Within r2SCAN+rVV10, the band of the rock of CH3 bonded to Si (the higher in wavenumber of 2 such; 3 modes per cell) at the reacting site after the step SiMe3(NMe2) → SiMe3* + NMe2* on clean (110) surface of copper (1.1 nm² cell) (remark: such values missed their lab check in r2SCAN+rVV10; the product may have lower forms) is found to have an intensity-weighted band center in the harmonic approximation of 822 1/cm and a vibrational wavenumber in the harmonic approximation with hydrogen exchanged for deuterium of 674 1/cm.

Within CCSD(T)//ωB97X-D3(BJ), dissociative electron ionisation of an isolated Si₂Br₆ molecule into SiBr₃SiBr₂⁺, atomic bromine and 2 outgoing electrons (parent molecule: hexabromodisilane) (remark: not checked against measurements) is found to have a 0 K thermochemical limit for the reaction of 11.12 eV.

A W atom (bonded to 5 Se at 2.49 to 2.53 Å and 2 W at 3.08 Å; 2.5 Å from the defect's centre; 3.2 Å into the monolayer WSe2 from the other interface) at a Se vacancy (charge 0; 1.6 Å into the monolayer WSe2 from the interface) in a stack of amorphous HfO2 on monolayer WSe2 was studied in r2SCAN ΔSCF on HSE06+D3(BJ) geometries (remark: atoms' shifts narrowly missed their lab check; one small model of the interface), where its W 4f core-level binding-energy shift relative to the mean line inside the defect-free monolayer WSe₂ equals -0.02 eV.

Te at the coincidence interface of Cu(111) with Ru(0001) (substituting on the most compressed Cu site, one solute atom per 0.72 nm², matched at 13:12 surface cells, rotated by 16.1°, Ru strained by -2.7% and -2.7%) was studied in DFT-r2SCAN (remark: not checked against measurements; an idealized interface, with no sites tried inside the Ru), where its segregation energy relative to a substitutional site in bulk Cu (negative = favorable segregation) equals 0.10 eV.

Within rev-vdW-DF2, the band of the Ir-O stretch of O bonded to Ir and Mo (2 modes per cell) at the reacting site after the step MoO2Cl2 → MoO2Cl* + Cl* on clean (111) surface of iridium (1.0 nm² cell) (remark: the product may have lower forms) is found to have an average length of the stretching bonds of 2.135 Å.

Within r2SCAN+rVV10//rev-vdW-DF2, gaseous MnC8H28N2Si4 in the saturated vapor over solid Mn2(C4H14NSi2)4 (C4H14NSi2 has SMILES C[SiH](C)[N-][SiH](C)C) (molecular crystal, space group P-1, 1 formula unit per primitive cell) (remark: the same calculation in rev-vdW-DF2 missed its lab check on differences between like compounds; melting and decomposition are ignored; the crystal's bond lengths may be wrong, to judge by measurements; a very soft mode may overstate the entropy and pressure) is found to have a vapor mole fraction y_i at P_sat = 1 Torr of 0.12.

Within DFT-r2SCAN, iron diffusing interstitially in sinoite (Si₂N₂O) (path: the lowest for long-range travel along one line, charge +2) (remark: the supercell may bias an open shell's anisotropy; a doubtful electronic state; not checked against measurements) is found to have a migration barrier at a hydrostatic volumetric strain of -1.5% of 0.780 eV, a migration barrier at a hydrostatic volumetric strain of +1.5% of 0.522 eV, an activation energy for migration under -2% biaxial strain in the (001) plane of 0.961 eV, an activation energy for migration under +2% biaxial strain in the (001) plane of 0.394 eV, a migration barrier E_m, uniaxially stressed along [100] to -1% strain of 0.630 eV and a migration barrier E_m, uniaxially stressed along [100] to +1% strain of 0.662 eV.

an additional C atom in a-Ru₇₀Ta₃₀ (in one cell, at the highest saddle of the easiest endless path, with nearby atoms Ru 1.92, Ru 2.03, Ta 2.07, Ta 2.17 Å away, without zero-point energy) was studied in DFT-r2SCAN (remark: not checked against measurements; for H in metallic glasses such barriers are mostly above the measured ones; a learned potential made the glass), where its apparent activation energy of permeation per atom, diamond reference equals 1.20 eV and its activation energy for diffusion equals 1.47 eV.

A Si atom (bonded to 3 C at 1.87 to 1.90 Å and 1 S at 2.27 Å; bonded to the added S; 0.8 Å into the 4H-SiC from the interface at the Si face (0001) of 4H-SiC) at a Si dangling bond (backed by three C) with added SH (charge 0; 0.8 Å into the amorphous SiO2 from the interface at the Si face (0001) of 4H-SiC) in a stack of SiO₂ on the basal planes of 4H-SiC was studied in HSE06 ΔSCF (remark: atoms' shifts narrowly missed their lab check; one small model of the interface; the frozen core made Si's shifts 12% too large in test molecules), where its ΔE_B(Si 2p) relative to the mean E_B inside the 4H-SiC without the defect equals 0.72 eV.

Within r2SCAN with semicore states, an In atom (bonded to 6 O at 2.11 to 2.27 Å) in amorphous In-Ga-Zn oxide (In:Ga:Zn = 4:1:1) (defect-free, quenched sample 5) (remark: such values missed their lab check, which had only other elements; a learned potential made the glass; the sign means little, as η is near 1) is found to have a ¹¹⁵In C_Q of 135 MHz.

The oxygen–beryllium complex (O_C–Be_C) in C (space group Fd3̄m) (charge +1, spin 1/2, about Cs symmetry, nucleus: O with 3 C at 1.59 to 1.61 Å and 1 Be at 1.64 Å, part of the defect, 2.73 Å from the atom with the most spin) was studied in r2SCAN on HSE06 geometries, where its oxygen-17 quadrupole coupling constant (QCC) equals 8.30 MHz and its spin density integrated over the atom's Voronoi cell equals 0.007 electrons.

Within RPBE//rev-vdW-DF2, the reaction Ni(acac)2* → Ni(CH3C(O)CHC(CH2)O)(acac)* + H* on Ni/Si-terminated NiSi(111) precovered with 3.9 I per nm² (1.54 nm² cell, acac: acetylacetonate) (remark: the reactant is unbound in this method, so this means little) is found to have a forward barrier E_a,fwd, referenced to the adsorbed reactant of 1.54 eV.

The yttrium–fluorine complex (Y_Hf–F_O) in monoclinic HfO₂ (charge +1, spin 1/2, on the O site with 3 Hf at a mean 2.08 Å, about C1 symmetry, nucleus: Hf with 7 O at 2.06 to 2.18 Å, 2.13 Å from the atom with the most spin) was studied in r2SCAN on HSE06 geometries (remark: the isotropic part lacks core polarization), where its isotropic component of the ¹⁷⁷Hf hyperfine tensor equals -19.5 MHz and its ¹⁷⁷Hf anisotropic hyperfine parameter b (A∥ = a + 2b) equals 0.73 MHz.

Aluminum-site molybdenum (Mo_Al) in corundum (Al₂O₃) (charge +1, spin 1, about C1 symmetry, nucleus: Al with 6 O at 1.82 to 2.01 Å, 2.87 Å from the atom with the most spin) was studied in r2SCAN on HSE06 geometries, where its ²⁷Al C_Q equals -2.57 MHz and its spin density integrated over the atom's Voronoi cell equals 0.003 electrons.

Within harmonic transition-state theory on rev-vdW-DF2, the reaction N2H4* → 2 NH2* on Ru(10-15) precovered with 0.6 cymene per nm² (1.69 nm² cell, cymene: p-cymene) (remark: this method missed its lab check on clean surfaces' barriers; the search may have missed a lower arrangement of the layer) is found to have a log10(k_1/s⁻¹), forward step, T = 200 °C of 8.9, a log10(k_1/s⁻¹), forward step, T = 300 °C of 9.7, a log10(k_1/s⁻¹), forward step, T = 400 °C of 10.3 and a log₁₀(k_−1/s⁻¹), reverse step, per site with θ = 1 for each reacting adsorbate, T = 300 °C of -13.0.

Within r2SCAN+rVV10 on r2SCAN geometries, the recoil ejection of As from the surface of GaAs(100)-(2×2), ending in As-S pairs (kick along the outward normal to the As atom, which has 2 As-Ga and 1 As-S bonds to the surface and is outermost, 1.28 nm² cell at 0 K) (remark: not checked against measurements) is found to have an unrelaxed removal energy of neutral As (all atoms fixed) of 5.26 eV.

Within B3LYP-D4/C-PCM, the first transition state in the aqueous cleavage of the Si-O bond of Si(OH)3-OGe(OH)3 (a cluster model of SiGe's oxide) by HF with H3PO4 (3 further explicit waters, etchant at 1 mol/L, its parts already together, associative path; at this point: Si-F forms and H transfer) is found to have an internuclear distance of the scissile Si–O bond to the leaving group of 1.639 Å, a magnitude of the imaginary vibrational frequency of 231 1/cm, a Si-F distance (forming bond) of 2.196 Å and an angle between the incoming and leaving groups at the reaction center of 83 deg.

LuPdGe (space group Imm2) (r2SCAN structure, axes a < c < b) was studied in DFT-HSE06, where its ballistic conductance per unit area across the (111) plane equals 0.348 ×10¹⁵ S/m².

Within PBEsol on HSE06 geometries, the hydrogen–titanium complex (Hᵢ–Ti_Hf) in ordered Hf₀.₅Zr₀.₅O₂ (space group Pc) (polar orthorhombic phase, Hf and Zr in alternate (001) planes, charge 0, spin 1/2, about C1 symmetry, nucleus: Ti with 7 O at 2.08 to 2.36 Å and 1 H at 2.30 Å, part of the defect and with the most spin) (remark: not checked against measurements) is found to have a C_Q(⁴⁷Ti) of 49.6 MHz.

Within RPBE//rev-vdW-DF2, the elementary step SiH₃Cl* → SiH₃* + Cl* on the Si termination of tetragonal MoSi₂(112) at 16.9 nm⁻² F precoverage (1.24 nm² cell) (remark: the surface itself rearranges; the layer rearranges into a higher form than its reference, and a lower one may exist; the layer has a lower arrangement that the search missed; may include a further rebuilding of the surface) is found to have a reverse activation barrier from the separately adsorbed products of 1.53 eV.

Within DFT-HSE06, an O atom (bonded to 3 Hf at 2.04 to 2.36 Å; 4.7 Å from the defect's centre; 3.3 Å into the amorphous HfO2 from the other interface) at an O vacancy (charge 0; 4.1 Å into the amorphous HfO2 from the interface) in a stack of amorphous HfO₂ on an amorphous Al₂O₃ substrate (remark: one small model of the interface) is found to have an IAO atomic charge of oxygen in the electronic ground state of -0.78 e.

Within PBEsol on HSE06 geometries, Ag on Mg's site in MgO (space group Fm-3m) (charge 0, spin 1/2, about D4h symmetry) is found to have a net unpaired spin on all silver atoms combined of 0.43 electrons, a net unpaired spin on all magnesium atoms combined of 0.01 electrons and a net unpaired spin on all oxygen atoms combined of 0.55 electrons.

Oxygen-site arsenic (As_O) in ZnInGaO₄ (space group R3m) (ordered model, (1 Ga + 3 Zn)-coordinated O site, charge -1, no free-carrier scattering, 1e20 defects/cm³, 300 K, relaxation-time approximation) was studied in HSE06 (partly with r2SCAN force constants) + T-matrix and Boltzmann transport (remark: the same calculation in r2SCAN missed its lab check on dopants that give free carriers; the defect's scattering is probably a little low; the change in the bonds probably reaches beyond the atoms calculated; the real, disordered material conducts heat much less well), where its cut-off frequency below which phonon modes account for 50% of the lattice heat conduction equals 1.3 THz and its phonon MFP at 50% thermal conductivity accumulation equals 210 nm.

Within DD-RSH-CAM, Zr on Sb's site in orthorhombic Sb2Se3 (space group Pnma) (on the 4c site with 5 Se neighbours at a mean 2.84 Å) (remark: less sure for a partly filled d or f shell; this method missed its lab check) is found to have a (+1/-1) charge transition level above the VBM of 1.11 eV and a (+1/-1) charge transition level below the CBM of 0.26 eV.